Task: estimate the vdW-DF2 result for (2,4-dimethylpentadienyl)(ethylcyclopentadienyl)ruthenium adsorbed on bare θ-TaN(0001), ending in Ta (molecularly adsorbed at 1.12 per nm²) (remark: partly dissociated, with a bond stretched by over 18%; the surface is metastable, as it has a lower form; at best metastable, as a reacted form is lower in r2SCAN+rVV10).
Answer: shortest bond from adsorbate Ru to surface Ta 2.78 Å